Computed values

Si(111), with one H on each top Si atom, etch step (*Si)3SiH + HF(g) + NH3(g) → (*Si)3SiF + H2(g) + NH3(g) (HF replacing H, with NH3 as the proton's relay), 1.15 nm² cell by transition-state theory on ωB97M-V//r2SCAN+rVV10 (remark: r2SCAN+rVV10 missed its lab check on barriers) → log10 of the first-order rate constant in s⁻¹ for reaction of the adsorbed reactant at 25 °C -3.5, log10 of the first-order rate constant in s⁻¹ for reaction of the adsorbed reactant at 250 °C 2.6, log10 of the first-order rate constant in s⁻¹ for reaction of the adsorbed reactant at 600 °C 5.8